Computed values

crystal & case & functional & remark & solution energy (taking up α-cristobalite and giving off rutile TiO2) [eV per Si] & change in vacuum-level discontinuity on dopant incorporation (surface near the dopants minus remote surface) [eV] \\
\hline
substrate-free TiO$_2$ film (tetragonal rutile, P42/mnm) with (110) orientation and 6 layers of cations & 2×1 lateral cell (38 Å²), no adsorbates, 1 substitutional Si at Ti sites, dopants in cation layer 1 from the surface & LDA on r²SCAN+rVV10 geometries & not checked against measurements & 0.766 & 0.09 \\